Al15Ga6Si2P19 (space group No. 1), distant dopant pair by DFT-HSE06 (remark: doubtful: it includes the strain energy of another functional's geometry) => interaction energy of the pair (negative for attraction) -0.221 eV
FeY7I12 (space group No. 148) by PBEsol+DMFT => largest lasting moment of a d shell in the paramagnet 0.040 μB, largest instantaneous moment of a d shell 1.665 μB
AlTi2C MAX phase (space group No. 194), vanadium substituting for titanium, 1/16 substitution by HISS => density of states within about 0.4 eV of the Fermi level 0.259 states/eV per atom
Cu8Pd, (100)-oriented slab, film thickness ~12 Å, {110}-oriented with respect to the parent cubic axes, Ag in place of the outermost Cu by DFT-r2SCAN (remark: doubtful) => density of states within about 0.2 eV of the Fermi level 0.299 states/eV per atom